Computed values

Q: What does r2SCAN+rVV10 give for NpIBr3 (space group Pmma)?
A: The b-axis hole effective mass is 0.65 m0.